Calculated properties

| Crystal | Space group | System | Method | Theoretical minimum direct energy gap [eV] |
|---|---|---|---|---|
| SnPt2S3Se3 | P3m1 | -2.4% biaxial strain in the (0001) plane | DD-RSH-CAM+SOC | 1.500 |
| SnSb$_2$Te$_4$ | R-3m | - | rSCAN | 0.378 |